Computed values

With ωB97M-V//ωB97X-D3(BJ), we obtain for F atom loss from gas-phase CH3CF=CH2 to form CH3CCH2 (parent molecule: 2-fluoropropene) (remark: not checked against measurements) an energy required to break the bond at T = 0 K of 5.38 eV.
With CCSD(T)//ωB97X-D3(BJ), we obtain for gas-phase BFBr2 fragmenting into BFBr and atomic bromine (remark: not checked against measurements) an energy required to break the bond at T = 0 K of 4.27 eV.
Calculations on the gas-phase dissociation SiEt(OMe) → Si(OMe) + C2H5 with r²SCAN-D4//ωB97X-D3(BJ) (remark: not checked against measurements) yield an energy required to break the bond at T = 0 K of 2.69 eV.
With r²SCAN-D4//ωB97X-D3(BJ), we obtain for gas-phase MoH2F fragmenting into MoHF and atomic hydrogen (remark: not checked against measurements) an energy required to break the bond at T = 0 K of 2.57 eV.